When Zn substituting for Li (site 1 of 2) in Li2TaNbO6 (R3) (1 in 8) is calculated with PBE0, the calculated maximum bandgap in the neighbourhood of the Fermi energy is 4.381 eV, the calculated HOMO-LUMO gap is 0.000 eV, the total magnetic moment per cell is 0.996 μB and the largest local magnetic moment (spin contribution) is 0.222 μB. We ran optB88-vdW on a Cl-for-C substitution (site 3 of 4) in TiHfCN (Pm) (x_Cl = 25%) and found that its DOS near EF (about ±0.4 eV) is 0.378 states/eV per atom. When ordered Hf0.5Ti0.5O2 (Pc) is calculated with HSE06, the calculated bandgap energy is 4.1 eV. Experimentally, Hf0.5Ti0.5O2 (orthorhombic, Pbcn) has an optical gap of 3.42 eV (film, annealed, indirect allowed transition, XPS Hf:Ti 0.38:0.62, optical absorption). We ran r2SCAN on RuVCN (P3m1) and found that its cell length a is 2.823 Å and its lattice parameter c is 10.79 Å. We ran optB88-vdW on a Mg-for-Tl substitution in Li3TlTe3 (Pm-3m) (sublattice concentration 1/8) (remark: doubtful: it includes the strain energy of another functional's geometry) and found that its substitution energy is -1.3 eV. We ran PBE0@PBE on the (100) surface of theta-Al2O3 (C2/m) (5.8 Å film) and found that its ionization potential (IP) is 8.8 eV. We ran GFN1-xTB (tight binding) on GeC3Si12 (R3) and found that its atomic volume is 16 Å^3/atom. When a two-dimensional crystal of 1T-CrTe2 (layer count 4) is calculated with LDA, the work function is 5.4 eV. We ran HSE06@PBE on a sheet of HfZrSeS5 (Pm) (2 layers) (remark: doubtful: the step to a band edge, which was taken from another method's bands, may not hold here) and found that its EA is 4.4 eV. When a thin (001)-oriented layer of ScSb (ca. 12 Å thick, outermost scandium exchanged for gadolinium) is calculated with PBE, the DOS near EF (about ±0.2 eV) is 0.199 states/eV per atom, the degree of spin polarisation around EF is 4.96 % and the largest local magnetic moment (spin contribution) is 6.785 μB. When the (010) surface plane of LaAu (Cmcm) (film 5.7 angstroms in thickness) is calculated with r2SCAN, the surface energy σ is 0.8 J m⁻². When the (001) surface of fcc Yb (Fm-3m) (10.7 Å film) is calculated with RPBE (remark: doubtful: it includes the strain energy of another functional's geometry), the surface energy σ is 0.5 J m⁻². We ran optB88-vdW on a sheet of ScGe2SbS5 (P3m1) (1 layer) and found that its hole effective mass (harmonic mean over directions) is 0.645 m₀. When a two-dimensional crystal of ordered W0.5Mo0.5Se2 (Cc) (layer count 2) is calculated with PBE+D3(BJ), the cleaving energy is 0.6 J m⁻². When the (111) surface plane of IrSi2 (Fm-3m) (film 9.8 angstroms in thickness) is calculated with PBEsol, the calculated bandgap energy is 0.0 eV. When the (010) surface of AlInGa4P4As2 (Cm) (17.8 Å film) is calculated with PBE, the ionization potential (IP) is 5.1 eV.